| Compound | Case | Theory | Remark | ¹⁷O quadrupole coupling constant (C_Q) [MHz] |
|---|---|---|---|---|
| amorphous InGaZnO4 of low density (5.53 g/cm³) | O atom (bonded to 2 In and 1 Ga at 1.84 to 2.34 Å), defect-free, quenched sample 5 | LAK on r2SCAN geometries | such values missed their lab check; a learned potential made the glass | 5.51 |